Simulation summary

formula, symmetry, theory, "rms displacement at 298 K (O, a) [Å]", "rms displacement at 298 K (O, b) [Å]", "rms displacement at 298 K (O, c) [Å]"
orthorhombic Ca2Ga2O5, Ima2, r²SCAN, 0.082, 0.080, 0.090